an isolated pair of neutral P and Pb atoms, lowest electronic state found, relative to the separate atoms by scalar-relativistic r2SCAN (remark: not checked against measurements; lacks spin-orbit coupling, which matters here) => E_int at R = 1.6 Å 9.705 eV, E_int at R = 1.8 Å 2.030 eV, E_int at R = 2 Å -1.197 eV, E_int at R = 2.2 Å -2.248 eV
the gas-phase dissociation TiF3 → TiF2 + F by PBE0-D3(BJ)//ωB97X-D3(BJ) (remark: not checked against measurements) => energy required to break the bond at T = 0 K 6.21 eV
gaseous (CH3)3CNHC(CH2)NC(CH3)3 by ωB97M-V//ωB97X-D3(BJ) (remark: not checked against measurements) => adiabatic electron affinity (EA_a) 1.42 eV
single Hf atom on freestanding 1H-MoS2 monolayer with two adjacent S vacancies in the top S layer, adsorbed from below by r2SCAN+rVV10 (remark: this method missed its lab check) => h above the central plane of the sheet -2.34 angstrom
aqueous cleavage of the Ga-O bond of Ga(OH)2(H2O)-OZn(OH)(H2O)2 (a cluster model of an oxide of In, Ga, Zn or Sn, such as IGZO or ITO) by oxalic acid, microsolvated by 3 extra waters, 1 mol/L etchant, metal binds the entering ligand first by LC-ωPBE-D3(BJ)/SMD//B3LYP-D4 (remark: this method missed its lab check; includes the metal's uptake of water; the metal may hold too few waters; forms with a further bridge, which can be much lower, were left out) => G_rel of the reactant complex (RC) at 25 °C, with the infinitely separated reactants set to zero -39.2 kJ/mol, relative Gibbs energy of intermediate 1 (bond intact, new group other than H2O on the metal center, 25 °C, separated reactants = 0) -45.8 kJ/mol, Gibbs free energy change at 25 °C from the separated reactants to the second intermediate, with the bond intact and a new non-water ligand on the metal center -66.7 kJ/mol, free energy of intermediate 3 with respect to the isolated reactants at 25 °C (bond not yet cleaved, metal bearing a new group other than water) -36.7 kJ/mol, ΔG of the product complex vs. separated reactants (25 °C) -43.5 kJ/mol
α-Al2O3, Br_O, M_tot = 2 μ_B at q = +3, M_tot = 1 μ_B at q = +2 by DFT (r2SCAN) (remark: one charge is never the lowest (negative U); the spin is unsure; one charge would lose its carrier to a band; such barriers missed their lab check, and real ones can be far lower) => height of the crossing point above the initial-state minimum in the configuration coordinate diagram, hole capture at q = +2 0.26 eV
H2O adsorbed on a bare CoSi2(111) slab with a Si-Co-Si surface trilayer, associative (non-dissociative) adsorption at 0.91 nm⁻² by r2SCAN+rVV10 => d_min(O_ads-Si_surf) 1.99 angstrom, maximum adsorption-induced O–H bond length change 0.016 angstrom
clean Si(100)-p(2×2) with buckled dimers, SiH3Cl adsorbed, lateral cell area: 1.18 nm² by transition-state theory on HSE06-D3(BJ)//r2SCAN+rVV10 (remark: not checked against measurements) => Arrhenius activation energy for molecular desorption (250 °C) 0.51 eV, lg(k_des/s⁻¹), molecular desorption, T = 150 °C 9.1, lg(k_des/s⁻¹), molecular desorption, T = 250 °C 10.3, lg(k_des/s⁻¹), molecular desorption, T = 350 °C 11.1, lg(k_des/s⁻¹), molecular desorption, T = 450 °C 11.7
bare Ru(0001), Ru atom (bonded to 8 C, and to 3 Ru of the surface) of intact adsorbed (benzene)(1,3-cyclohexadiene)ruthenium, coverage 0.99 per nm² by r2SCAN on r2SCAN+rVV10 geometries (remark: partly dissociated, with a bond stretched by over 18%; at best metastable, as a reacted form is lower) => ground-state Bader charge of Ru 0.52 e, Bader atomic charge q(Ru) in the core-hole final state, hole charge counted 0.17 e, Bader electrons gained by the adsorbate upon core-hole creation (overestimates the charge transfer) 1.02
tetragonal Al2Cu in I4/mcm, self-supporting film (orientation (110), thickness 0.57 nm), 5 atomic layers, Al termination on both faces, as-cut d12 = 1.35 Å to the subsurface Al layer, ordered F overlayer on the top face, coverage 4.9 atoms nm⁻² by PBEsol on rescaled r2SCAN geometries (remark: not checked against measurements) => energy of adsorption per fluorine atom from 1/2 F2, negative when bound, neglecting zero-point vibrations -4.59 eV
SiBr3CH3(a) → SiBr2CH3(a) + Br(a) on the Mo(110) facet by harmonic transition-state theory on RPBE//rev-vdW-DF2 (remark: further bonds break past the saddle) => log10 of the reverse reaction rate per site in s⁻¹ at unit coverages and 300 °C 2.6, log₁₀ of the surface reaction probability per collision from the gas phase at 300 °C -7.2
C_Si defect 4.4 Å beneath the Co/Si-terminated (100) surface of CoSi by BEEF-vdW on rescaled rev-vdW-DF2 geometries (remark: the same calculation in rev-vdW-DF2 missed its lab check on pure metals; the clean slab may be magnetic) => formation energy of substitutional C at the Si site with respect to CH4(g) − 2 H2(g) and Si(s) 5.01 eV
alpha-Bi2Te3, C_i, Δμi = 0 for all elements, relative to the elemental phases by hybrid DFT (HSE06) (remark: a lower state may be missing; not checked against measurements) => defect formation energy at mid-gap 4.55 eV, q minimizing the formation energy E_f(q) at EF = Eg/2 above the VBM -2 e, ΔEf(q = +4) with the Fermi energy at the VBM 3.60 eV, ΔEf(q = +3) with the Fermi energy at the VBM 3.79 eV, ΔEf(q = +2) with the Fermi energy at the VBM 4.02 eV, ΔEf(q = -2) with the Fermi energy at the VBM 5.38 eV
gas-phase dissociation SeMe(CF3)⁺ → Se(CF3) + CH3⁺ by ωB97M-V//ωB97X-D3(BJ) (remark: not checked against measurements) => energy change on dissociation at 0 K 3.32 eV
gaseous Ge2H4, name: digermene by PBE0-D3(BJ)//ωB97X-D3(BJ) => vertical IP 8.07 eV
amorphous In-Ga-Zn oxide (In:Ga:Zn = 1:3:6), O atom (bonded to 3 Ga and 1 Zn at 1.83 to 2.11 Å), defect-free, quenched sample 2 by DFT (r2SCAN) (remark: such values missed their lab check; a learned potential made the glass) => oxygen-17 quadrupolar coupling C_Q 2.76 MHz, electric-field-gradient (EFG) asymmetry η 0.52
gas-phase ion-pair formation e⁻ + RuCp → Ru⁺ + Cp⁻ + e⁻ by ωB97M-V//ωB97X-D3(BJ) (remark: not checked against measurements; unsure, as CCSD(T) disagrees; an atom's spin-orbit lowering may be too small) => 0 K thermochemical limit for the reaction 8.42 eV
reaction NbBr5* + SiH3* → NbBr4* + SiH3Br* on the Si-terminated NbSi2(10-12) surface by r2SCAN+rVV10//rev-vdW-DF2 (remark: this method puts whole depositions too far uphill) => ΔE of reaction with adsorbates at infinite separation -0.23 eV
gas-phase dissociative ionization e⁻ + MoO2(NEtMe) → MoO2 + NEtMe⁺ (rearranged) + 2 e⁻ by PBE0-D3(BJ)//ωB97X-D3(BJ) (remark: not checked against measurements) => 0 K thermochemical limit for the reaction 9.08 eV
C in place of one Ir atom 3.5 Å below the Si-terminated IrSi(011) surface, axes b < a < c, C relaxes off the site by rev-vdW-DF2 (remark: this method missed its lab check on pure metals; a whole plane shifted sideways, so it may depend on the slab's size) => formation energy of substitutional C at the Ir site with respect to CH4(g) − 2 H2(g) and Ir(s) 4.05 eV
Cu(111) + 13.7 I/nm² (adsorbed on the bare surface), lateral cell area of 0.66 nm² by RPBE//r2SCAN+rVV10 (remark: a rebuilt layer, which a real surface needn't reach; r2SCAN+rVV10 missed its lab check on level shifts; r2SCAN+rVV10's magnetism here may be an artefact) => electron work function 5.58 eV, change in surface work function compared with the surface before modification 0.91 eV
Al-rich antiphase boundary on (1 0 0) with displacement vector 1/2[1 -1 0] in L12 Al3Sc by DFT-PBEsol (remark: not checked against measurements) => APB energy, Al-rich limit (μ_Al of elemental Al) 0.344 J/m^2
single Cs atom on freestanding graphene with a four-atom vacancy (one C atom and its three neighbours missing), relaxed adsorption geometry by r2SCAN+rVV10 => Cs Bader charge 0.88 e, Hirshfeld spin moment of Cs 0.00 μ_B, net spin moment 0 μ_B, shortest Cs–C distance d_min 3.32 angstrom
F-43m InP host with selenium incorporated at 3.12% of the phosphorus lattice positions (6.1×10²⁰ cm⁻³), neutral dopants in a periodic supercell, lattice constants fixed at the undoped r2SCAN+rVV10 values, without SOC by HSE06 on r2SCAN geometries (remark: this method missed its lab check) => calculated shift in band-gap energy when the undoped host is given as many electrons, balanced by a uniform positive background charge -0.034 eV